Simulation summary

Within HSEsol, Cd2 Pb1 Se2 Te1 (P3m1, #156) is found to have a calculated band gap E_g of 1.29 eV.

Al2 Hf5 N3 (R-3m, #166) (+1% uniaxial strain along [11-20], other dimensions held) was studied in HSE06, where its calculated band gap E_g equals 0.00 eV.

FeCo4Pt6Ni (Pmm2) was studied in HSEsol, where its calculated band gap E_g equals 0.00 eV.

Within DD-RSH-CAM, Nb2 O5 (P-1, #2) (at 12 GPa) is found to have a calculated band gap E_g of 4.22 eV. Experiment gives Nb2 O5 (phase not stated) at ambient pressure a band gap of 3.4 eV (approximate).

Fe1 Pb2 Rh4 Zn1 (P4/mmm, #123) was studied in HSE06, where its calculated band gap E_g equals 0.00 eV.

Br1 I5 Ti2 (Amm2, #38) (+1% biaxial strain in the (001) plane) was studied in r2SCAN, where its calculated band gap E_g equals 0.49 eV.

Cu2 Se4 Zn1 Zr1 (I-42m, #121) was studied in HSE12, where its calculated band gap E_g equals 2.14 eV.

C12H16CdN2O8 (C2/m, #12) (at 1.5 GPa) was studied in DSH, where its calculated band gap E_g equals 6.43 eV.